{"compound": "amorphous InGaZnO4 containing one interstitial O2 molecule", "system": "at a site beside a void where it rests at charge 0 as a triplet O2 molecule, with O bonded to no metal, and O bonded to no metal", "method": "r2SCAN", "remark": "a learned potential made the glass; not checked against measurements, and a related check on crystals missed; one site in one model; includes a lasting rearrangement of the glass", "charge-state transition level (0/-2) under the CBM [eV]": 0.29, "charge-state transition level (0/-1) under the CBM [eV]": 0.30, "charge-state transition level (-1/-2) under the CBM [eV]": 0.28}